Simulation summary

the reaction Me-amd* + HCOOH* → HMe-amd* + HCOO* on Cu(111), HMe-amd: N,N'-dimethylacetamidine, Me-amd: N,N'-dimethylacetamidinate by RPBE//rev-vdW-DF2 (remark: not checked against measurements) => reaction energy for separately adsorbed reactants and products -0.42 eV
the reaction SiH2(CH3)2* → SiH(CH3)2* + H* on Mo(110) by optB88-vdW//rev-vdW-DF2 (remark: not checked against measurements) => reaction energy for separately adsorbed reactants and products -0.31 eV
the reaction CH2C* → CH2* + C* on Al/Ni-terminated NiAl(110) by rev-vdW-DF2 (remark: not checked against measurements) => reaction energy for separately adsorbed reactants and products 0.84 eV
porous low-k organosilicate glass (SiCOH) with two methyl groups per three Si atoms (simulated as Si27C18O45H54), reaction Si-O + NH3 → Si-NH2 + H-O of one molecule with one Si-O bond, one bond chosen as representative, 1.63 Å long, coordination 4 O at the attacked Si and 2 Si at the leaving O, angle at that O 137° by r2SCAN on r2SCAN+rVV10 geometries (remark: the same calculation in r2SCAN+rVV10 missed its lab check on reaction energies; the glass is a bond-switching model) => energy change on reaction, starting from the free gas and the gas-free glass (negative when favoured) 0.68 eV
amorphous TiO2 with 4.1 OH per nm², reaction O-[C4H12NSi]* + HfCl4 → O-HfCl3* + [C4H12NSi]Cl* at a full inhibitor layer of bis(dimethylamino)dimethylsilane (bound by SiMe2(NMe2)2 + H* → SiC4H12N* + C2H7N; 2.0 per nm²), less one molecule per cell,, 1.46 nm² cell by r2SCAN+rVV10 (remark: not checked against measurements; one patch of a glass that a learned potential made) => energy of the adsorbed products relative to the separated reactants -0.85 eV
reaction Ir(EtCp)* + O* → Ir* + cyclo[C(CH2CH3)(O)CHCHCHCH]* on Ir(211) by optB88-vdW//rev-vdW-DF2 (remark: this method puts whole depositions too far uphill) => reaction energy for separately adsorbed reactants and products 0.97 eV
a-SiO2 (4.1 OH/nm²), reaction Mo(CO)6 → Mo(CO)5* + CO at a full inhibitor layer of CF3COOH (bound by CF3COOH + OH* → C2O2F3* + H2O; 3.4 per nm²), 1.45 nm² supercell by ωB97M-V//r2SCAN+rVV10 (remark: not checked against measurements; one patch of a glass that a learned potential made; the slab has a lower form) => energy of the adsorbed products relative to the separated reactants 0.64 eV, ΔE_rxn (separated reactants → separated products) 0.81 eV
bare C54-TiSi2(001), reaction C4H10O3P* → C4H9* + HO3P* at a full inhibitor layer of butylphosphonic acid (bound by BuPO3H2 → PC4H10O3* + H*; 3.8 per nm²), 1.57 nm² cell by rev-vdW-DF2//r2SCAN+rVV10 (remark: r2SCAN+rVV10 missed its lab check on layers' densities and losses; the products may lie far above their lowest places; the slab has a lower form) => ΔEr (products adsorbed on the surface) 1.97 eV
the reaction Ni(iPr-dad)2* → Ni(CH3CH(CH3)NCHCHNC(CH3)CH3)(iPr-dad)* + H* on Ni/Si-terminated NiSi(111), iPr-dad: 1,4-diisopropyl-1,4-diazabutadiene by RPBE//rev-vdW-DF2 (remark: this method puts whole depositions too far uphill) => reaction energy for separately adsorbed reactants and products -2.22 eV
a-Al2O3 (7.2 OH/nm²), reaction O-H* + Hf(NMe2)4 → O-Hf(NMe2)3* + HNMe2 (Hf(NMe2)4 = tetrakis(dimethylamido)hafnium) at a full inhibitor layer of ethanol (bound by EtOH + OH* → C2H5O* + H2O; 5.4 per nm²), less one molecule per cell,, 1.11 nm² supercell by optB88-vdW//r2SCAN+rVV10 (remark: not checked against measurements; one patch of a glass that a learned potential made; the slab has a lower form) => energy of the adsorbed products relative to the separated reactants -0.62 eV, ΔE_rxn (separated reactants → separated products) -0.02 eV
bare TiN(100), reaction triazole → C2H2N3* + H* (by N-H scission, with the H going to the surface's N; triazole = 1,2,4-triazole), 1.16 nm² cell by r2SCAN+rVV10 (remark: not checked against measurements) => reaction energy from the separated reactants to the adsorbed products, with the surface annealed -1.38 eV
reaction Pt(CH3)(cod)* → Pt(cod)* + CH3* on Si-terminated PtSi(011) (axes b < a < c), cod: 1,5-cyclooctadiene by RPBE//rev-vdW-DF2 (remark: this method puts whole depositions too far uphill) => reaction energy for separately adsorbed reactants and products -1.76 eV